When copper(II) hexafluorozirconate (CuZrF6) (P-1, triclinic) is calculated with DFT (r2SCAN), the volumetric mass density is 3.90 g cm⁻³, the energy relative to the most stable decomposition products is 44 meV atom⁻¹ and the E_coh is 5.03 eV per atom.